Computed values

Compound; Symmetry; System; Method; Remark; Result
alpha-quartz SiO2; -; C atom occupying an O lattice site (C_{O}), charge state +2, C1 symmetry; RPBE at r²SCAN's lattice; further local modes may be missing; d(C–O) at the defect 1.280 angstrom
the gas-phase dissociative electron attachment e⁻ + SbH2(vinyl) → SbH(vinyl) + H⁻; -; -; r²SCAN-D4//ωB97X-D3(BJ); not checked against measurements; thermodynamic threshold (T = 0 K) 1.93 eV
SiC; F-43m; Sb on Si's site at the extrinsic stacking fault on (111), charge +1; HSE06 on r²SCAN geometries; not checked against measurements; "dopant segregation energy at the site closest to the fault plane, taken from the side of the polar fault with the lower dopant energy, negative values meaning segregation is favored 0.166 eV; dopant segregation energy at the most favorable site near the fault, taken from the side of the polar fault with the lower dopant energy, negative values meaning segregation is favored 0.030 eV"
bcc Mo(110)–bcc Ta(110)–bcc Mo(110) double-interface system with 2 Ta planes; -; bottom layer first, strain at most 3.1%, close-packed rows parallel; r²SCAN + Landauer transport; "this method missed its lab check on sharp joins of pure metals; an idealized interface"; "area-normalized resistance 0.779 fΩ m²; R̄ 46.8 %; Landauer conductance per unit area 0.6000 ×10¹⁵ S/m²"
Cu_Ru defect 1.3 Å beneath the Al-terminated (100) surface of RuAl; -; -; rev-vdW-DF2; -; "height of the copper atom over the uppermost atoms of the pristine surface -1.43 angstrom; Cu off-centering distance 0.17 angstrom; nearest-neighbor Cu–Al distance 2.60 angstrom; nearest-neighbor Cu–Ru distance 2.84 angstrom; AIM atomic charge q_Cu -0.78 e; max. host atom displacement 0.08 angstrom"
H-covered GaN(000-1); -; neutral In atom on Ga's site, H on three top atoms in four, 1.05 nm² cell; r²SCAN+rVV10; this method missed its lab check; "E_seg (layer 6 → layer 2), negative if favorable -0.06 eV; segregation energy from layer 6 to layer 4, negative if favorable -0.08 eV"
Al(CH3)I2* dissociation into AlI2* and CH3* on the Al/Sc-terminated Al3Sc(111) surface; -; -; harmonic transition-state theory on optB88-vdW//rev-vdW-DF2; the same calculation in rev-vdW-DF2 missed its lab check on barriers; "200 °C forward rate constant, log10(k/s⁻¹) 1.7; 300 °C forward rate constant, log10(k/s⁻¹) 3.5; 400 °C forward rate constant, log10(k/s⁻¹) 4.7; log10 of the reverse rate constant in s⁻¹ at 300 °C, per site at unit coverages 7.8; log10 γ at 300 °C, γ = reaction probability per gas-surface collision 0.0"
an adlayer of NO on Al/Ni-terminated NiAl(110); -; 0.94 nm² cell; rev-vdW-DF2; -; "work function Φ at 17.0 nm⁻² 6.49 eV; Δq_Bader per adsorbate (mean, negative for electron gain) at 17.0 nm⁻² -0.65 e"
amorphous HfO2 with 6.7 OH per nm²; -; "reaction O-H* + Hf(NMe2)4 → O-Hf(NMe2)3* + HNMe2 (Hf(NMe2)4 = tetrakis(dimethylamido)hafnium) at a full inhibitor layer of 3-hexyne (bound by hexyne + H* → C6H11*; 2.5 per nm²), 1.19 nm² cell"; HSE06-D3(BJ)//r²SCAN+rVV10; "not checked against measurements; a surface atom is drawn up, over an unknown barrier; one patch of a glass that a learned potential made"; "adsorbed-product state energy with respect to the isolated reactants 0.05 eV; reaction energy between isolated reactants and isolated products 0.39 eV"
wurtzite ZnO; P63mc; As on Zn's site, charge +3, no free-carrier scattering, 1e20 defects/cm³; PBEsol (partly with r²SCAN force constants) + T-matrix and Boltzmann transport; "the same calculation in r2SCAN missed its lab check on dopants that give free carriers; the defect's scattering is probably a little low; the longest shear waves are probably too slow"; "mean phonon relaxation rate due to defect scattering at 0.5 THz 0.051 ns⁻¹; mean phonon relaxation rate due to defect scattering at 1 THz 0.77 ns⁻¹"
amorphous In-Zn oxide (In:Zn = 2:1); -; "Zn atom (bonded to 5 O; 3.97 Å from the defect) at an O vacancy (charge 0; the missing O was bonded to 3 In; nearest metals In at 1.6 Å, In at 2.0 Å, In at 2.3 Å, In at 3.6 Å and In at 3.6 Å)"; r2SCAN; "such values missed their lab check; a learned potential made the glass; it may ionize in a larger cell"; "⁶⁷Zn C_Q 10.9 MHz; quadrupolar asymmetry parameter ηQ 0.36"
gaseous Mo(O)HCl⁺; -; quartet, rearranged, cation of: chlorohydridooxomolybdenum; ωB97X-D3(BJ); -; "r(Mo-O) 1.786 angstrom; r(Mo-H) 2.650 angstrom; r(Mo-Cl) 2.174 angstrom"